{"formula": "monoclinic SnCd4SiO8", "sg": "#10", "xc": "SevenNet-0 (machine-learned potential)", "cell volume per atom [Å^3/atom]": 12.3}
{"formula": "trigonal NaKAsH", "sg": "#156", "xc": "PBEsol", "cell volume per atom [Å^3/atom]": 23.8}